Calculated properties

## carbon [Fd-3m], in shear on (111) along [11-2], other stresses relaxed
r²SCAN results
strain energy (at 1.4% shear strain): 1.8 meV/atom
strain energy (at 3.5% shear strain): 11.1 meV/atom
strain energy (at 7% shear strain): 43.4 meV/atom
strain energy (at 10.5% shear strain): 95.2 meV/atom
strain energy (at 14% shear strain): 164.7 meV/atom
strain energy (at 17.5% shear strain): 249.6 meV/atom

## thermal ALD of CuAl2 on Al-terminated θ-CuAl2(001) from Cu(P(CH3)3)Cp, then Al(C2H5)3, doses: 10 Pa for 2 s then 100 Pa for 10 s, with 5 s purges
a mean-field microkinetic model on rev-vdW-DF2 (worse than guessing on published processes) results
remark: this model missed its lab check; the precursor already loosens a ligand as it lands; the model has no sink for the precursor's carbon, so any that stays limits growth; saturation is unsure, as dense layers rebuild the surface; self-limited growth, off the film's composition, with solid C favoured
net Al growth per cycle (100 °C): 0.00 atoms/nm²
net Cu growth per cycle (100 °C): 0.39 atoms/nm²
net Al growth per cycle (200 °C): 0.15 atoms/nm²
net Cu growth per cycle (200 °C): 0.45 atoms/nm²

## non-crystalline In–Ga–Zn oxide with [In]:[Ga]:[Zn] = 5:1:6, Zn atom (bonded to 4 O; 3.66 Å from the defect) at interstitial H (charge +1; as a hydroxyl; nearest metals Zn at 2.5 Å, Zn at 2.6 Å, In at 2.6 Å, In at 2.6 Å and In at 2.8 Å)
r²SCAN results
remark: such values missed their lab check; a learned potential made the glass; the sign means little, as η is near 1
quadrupole coupling C_Q of ⁶⁷Zn: -22.1 MHz
field-gradient asymmetry η: 0.91

## the gas-phase ion-pair formation e⁻ + Co(CO)(NO)(CNMe) → Co(CO)(NO)⁺ + CNMe⁻ (as loosely held pieces) + e⁻, CNMe: methyl isocyanide
B2GP-PLYP-D3(BJ)//ωB97X-D3(BJ) results
remark: not checked against measurements
thermochemical threshold energy at 0 K: 9.05 eV

## non-crystalline In–Ga–Zn oxide with [In]:[Ga]:[Zn] = 3:1:2, Zn atom (bonded to 4 O; 3.63 Å from the defect) at interstitial H (charge +1; as a hydroxyl; nearest metals Zn at 2.4 Å, In at 2.5 Å, Ga at 2.6 Å, Ga at 2.9 Å and In at 2.9 Å)
LAK on r2SCAN geometries results
remark: such values missed their lab check; a learned potential made the glass; includes a lasting rearrangement of the glass
quadrupole coupling C_Q of ⁶⁷Zn: 18.1 MHz

## Ga2O3 (amorphous), O atom (neighbours Ga at 1.84 Å (which has 4 O), Ga at 1.90 Å (5 O), Ga at 1.91 Å (5 O); 3.94 Å from the defect) at an O vacancy holding two H (charge 0; as two H on metals; the missing O was bonded to 3 Ga; nearest metals Ga at 1.7 Å, Ga at 1.9 Å, Ga at 2.1 Å, Ga at 2.9 Å and Ga at 3.2 Å)
HSE06 on r2SCAN geometries results
remark: such values missed their lab check; a learned potential made the glass
quadrupole coupling C_Q of ¹⁷O: 6.12 MHz
field-gradient asymmetry η: 0.74

## silicon, gold–vacancy pair, charge -1, atom: Au with 6 Si at 2.65 to 2.66 Å, part of the defect
r2SCAN ΔSCF results
remark: such values missed their lab check, which had only other elements; the reference defect: the ground state's spin is unsure; one k-point can split like atoms by about 0.3 eV; the frozen core may make Au's shifts too large; less sure, as charge may have moved towards the hole
core-level Au 4f binding-energy shift (relative to Au on Si's site at charge -1): 0.53 eV
final-state (screening) part of the Au 4f shift (relative to Au on Si's site at charge -1): -0.10 eV

## N on O's site in amorphous Ga-Zn oxide (Ga:Zn = 1:5), charge -1, as a nitride ion, with N bonded to Ga at 1.84 Å, Ga at 1.85 Å, Zn at 1.96 Å, Zn at 2.08 Å
r²SCAN results
remark: a learned potential made the glass
highest harmonic wavenumber of the defect's atoms, with the host held: 810 cm-1
Bader charge of that N: -1.61 e

## B1 yttrium arsenide, r2SCAN structure
r²SCAN results
ballistic conductance per area (across the (001) plane): 0.0714 ×10¹⁵ S/m²
ballistic conductance per area (across the (110) plane): 0.0729 ×10¹⁵ S/m²
ballistic conductance per area (across the (111) plane): 0.0742 ×10¹⁵ S/m²

## the gas-phase reaction Ir(iPr-amd)(CO)2 → Ir(iPr-amd)(CO) + CO, iPr-amd: N,N'-diisopropylacetamidinato
a collision-limit estimate on PBE0-D3(BJ) results
remark: not checked against measurements
log10 of an upper bound on the high-pressure rate constant in s⁻¹ (200 °C): -14.5
log10 of an upper bound on the high-pressure rate constant in s⁻¹ (300 °C): -8.8
log10 of an upper bound on the high-pressure rate constant in s⁻¹ (400 °C): -4.8

## MoNi4 [I4/m], r2SCAN structure
LAK results
ballistic conductance per area (across the (001) plane): 0.780 ×10¹⁵ S/m²
ballistic conductance per area (across the (100) plane): 0.636 ×10¹⁵ S/m²
ballistic conductance per area (across the (110) plane): 0.637 ×10¹⁵ S/m²
ballistic conductance per area (across the (101) plane): 0.741 ×10¹⁵ S/m²
ballistic conductance per area (across the (111) plane): 0.717 ×10¹⁵ S/m²

## Co adatom on free-standing monolayer 2H-WSe2
rev-vdW-DF2 results
remark: such values missed their lab check
transition level above valence band (+1/0): 0.20 eV
transition level below conduction band (+1/0): 1.40 eV
transition level relative to the vacuum level (+1/0): -5.11 eV
transition level above valence band (0/-1): 1.22 eV
transition level below conduction band (0/-1): 0.38 eV
transition level relative to the vacuum level (0/-1): -4.10 eV

## isolated neutral B–Br atom pair, lowest electronic state found, relative to the separate atoms
scalar-relativistic CCSD(T) results
remark: not checked against measurements
interaction energy (0.9 Å apart): 58.07 eV
interaction energy (1 Å apart): 35.40 eV
interaction energy (1.1 Å apart): 20.35 eV
interaction energy (1.2 Å apart): 10.56 eV
interaction energy (1.3 Å apart): 4.321 eV
interaction energy (1.4 Å apart): 0.425 eV

## hydroxylated monoclinic HfO2(-111), with 2.3 terminal OH and 2.3 bridging OH per nm², C atom (bonded to 3 H and Al) of intact adsorbed AlMe2(OiPr), coverage 0.76 per nm²
r2SCAN on r2SCAN+rVV10 geometries results
Bader charge of C (ground state): -0.64 e
Bader charge of C (with the core hole, counting its charge): -1.30 e
adsorbate's gain of Bader electrons with the core hole (which overstates the charge transfer): 0.14

## clean (0001) surface of ruthenium, reaction HfCpCl3 → Hf(C5H5)Cl2* + Cl* (HfCpCl3 = trichloro(cyclopentadienyl)hafnium) at a full inhibitor layer of butanethiol (bound by BuSH → C4H9S* + ½ H2; 5.7 per nm²), less one molecule per cell,, 1.57 nm² cell, gas at 10 Pa
transition-state theory on rev-vdW-DF2//r2SCAN+rVV10 results
remark: not checked against measurements; from a constrained structure, not a true saddle; the inhibitors move aside, over an unknown barrier; the top may be a constrained point on the way into the layer; with estimated vibrations
log10 of the rate constant of the reaction from the adsorbed state in s⁻¹ (250 °C): -0.2

## elementary step MoOF3* + * → MoOF2* + F* on Mo(321)
harmonic transition-state theory on optB88-vdW//rev-vdW-DF2 results
remark: the same calculation in rev-vdW-DF2 missed its lab check on barriers
log10 of the forward rate constant in s⁻¹ (200 °C): 12.4
log10 of the forward rate constant in s⁻¹ (300 °C): 12.5
log10 of the forward rate constant in s⁻¹ (400 °C): 12.6
log10 of the backward rate constant in s⁻¹ (300 °C, per site at unit coverages): 5.6

## gas-phase ion-pair formation e⁻ + nBuOH → CH3CH2CH2CHOH⁺ + H⁻ + e⁻, parent molecule: 1-butanol
PBE0-D3(BJ)//ωB97X-D3(BJ) results
remark: not checked against measurements
thermochemical threshold energy at 0 K: 9.72 eV

## YCo2Si2 [I4/mmm]
LAK results
remark: not checked against measurements
product ρλ of resistivity and mean free path (constant mean free path, along a): 21.1 ×10⁻¹⁶ Ω m²
product ρλ of resistivity and mean free path (constant mean free path, along c): 10.9 ×10⁻¹⁶ Ω m²
product ρλ of resistivity and mean free path (constant mean free path, averaged over directions): 16.0 ×10⁻¹⁶ Ω m²

## aqueous equilibrium [YF4(H2O)3]⁻ + F⁻ ⇌ [YF5(H2O)]²⁻ + 2 H2O
ωB97M-V/SMD//B3LYP-D4 with 12 explicit outer waters plus a DLPNO-CCSD(T) correction found without them results
remark: the same calculation in ωB97M-V/SMD missed its lab check; the method's mean absolute error on like measurements is 2.3 log units
log10 of the binding constant at 25 °C: -0.7

## gas-phase reaction W(CO)5(PF3) → W(CO)5 + PF3
a collision-limit estimate on r2SCAN-D4//PBE0-D3(BJ) results
remark: not checked against measurements
log10 of an upper bound on the high-pressure rate constant in s⁻¹ (200 °C): -1.8
log10 of an upper bound on the high-pressure rate constant in s⁻¹ (300 °C): 1.6
log10 of an upper bound on the high-pressure rate constant in s⁻¹ (400 °C): 4.0

## iridium [Fm-3m], V solute substituting for Ir at the edge dislocation with Burgers vector 1/2⟨110⟩, Burgers vector 1/2⟨110⟩, line along ⟨112⟩, glide plane (111), one defect per 9.4 Å of line
GGA-PBEsol results
distance from V to its nearest atom (at the core): 2.56 Å
Löwdin charge of V (at the core): 0.28 e
distance of its best site from the core's centre: 3.2 Å
excess Voronoi volume of its best site in the clean core: -2.9 %

## oxygen vacancy with incorporated hydrogen near the interface between amorphous Al2O3 and the amorphous InGaZnO4 beneath it, 1.6 Å into the amorphous InGaZnO4 from interface 2
r²SCAN results
remark: one site in one model; one charge is only metastable; the glass itself may hold the carrier; the passivant doesn't stay bonded at the defect; includes a wider rearrangement of the stack; an unsure charge correction; its depth differs with its charge; the same calculation in HSE06 missed its lab check
transition level above valence band of amorphous InGaZnO4 (+3/+1): 1.80 eV

## thermal atomic layer deposition of TaSi2 from TaI5, followed by SiHCl3 and then H2, on the Si-terminated TaSi2(10-12) surface, doses: 10 Pa for 2 s then 100 Pa for 10 s then 100 Pa for 10 s, with 5 s purges
a mean-field microkinetic model on rev-vdW-DF2 (worse than guessing on published processes) results
remark: this model missed its lab check; growth from the precursor alone may be false; saturation is unsure, as dense layers rebuild the surface; no growth of TaSi2; that may be false, as this functional puts deposition too far uphill; not yet steady
net Si growth per cycle (100 °C): -0.015 atoms/nm²
net Ta growth per cycle (100 °C): 0.00 atoms/nm²

## BaTiO3 (perovskite), (110) film at 0% biaxial strain, space group R3m, pseudocubic axes a ≤ b, single domain at 0 K and fixed strain
r2SCAN+rVV10 with PBEsol's Born charges and ε∞ results
remark: this method missed its lab check; the cell is polar, so this may be a frozen ferroelectric's response
lowest principal static permittivity: 28.5
middle principal static permittivity: 57.5
highest principal static permittivity: 58.1